DFT results

crystal & symmetry & system & method & remark & static relative permittivity & measured \\
\hline
Mg$_2$SiO$_4$ & No. 164 & +2% biaxial strain in the (0001) plane & r2SCAN meta-GGA & - & 8.8 & unstrained Mg2SiO4 (forsterite, Pnma): static permittivity 6 (at 1 MHz, substrate ceramic) \\
scheelite-type BaWO$_4$ & No. 88 & -3% biaxial strain in the (001) plane, other dimensions held & DFT (PBEsol) & - & 9.6 & unstrained BaWO4 (scheelite, I41/a): static permittivity 8.1 (ceramic, at microwave frequency) \\
ordered In$_{0.4}$Ga$_{0.2}$Al$_{0.4}$N & No. 160 & +2% uniaxial strain along [1-100] & r2SCAN meta-GGA & doubtful & 10.5 & - \\
KAlSiO$_4$ & No. 82 & +3.6% biaxial strain in the (110) plane & r2SCAN meta-GGA & - & 6.2 & - \\
CdIn2S2Se2 & C2 & - & DFT (PBEsol) & doubtful & 10.6 & - \\
Y$_6$MoO$_{12}$ & No. 148 & +1.5% uniaxial strain along [11-20] & DFT (PBEsol) & - & 29.4 & - \\
Sc3In3Ga2N8 & P2/m & -2.4% biaxial strain in the (010) plane & r2SCAN meta-GGA & - & 51.3 & - \\
ordered Mg$_{0.75}$Zn$_{0.25}$Se & No. 215 & - & r2SCAN meta-GGA & - & 7.4 & - \\
K$_2$Mg$_3$SnP$_4$ & No. 21 & - & DFT (PBEsol) & - & 15.9 & - \\
KRbTl2O2 & Cm & - & r2SCAN meta-GGA & - & 9.6 & - \\
YBiO$_2$I$_2$ & No. 99 & - & DFT-LDA & - & 21.3 & - \\
Pb$_3$CdSTe$_3$ & No. 160 & - & DFT (PBEsol) & doubtful & 113.4 & - \\
ZnAl2Te4 & P-42m & - & r2SCAN meta-GGA & - & 9.9 & - \\
InSe & No. 58 & - & r2SCAN meta-GGA & - & 16.0 & InSe (phase not stated): static permittivity 10.6 \\
LaTe$_2$ & No. 12 & +0.75% uniaxial strain along [100] & r2SCAN meta-GGA & doubtful & 22.8 & - \\
Cu1 K4 Rb1 Sb2 & R-3m, No. 166 & - & DFT (PBEsol) & doubtful & 14.4 & - \\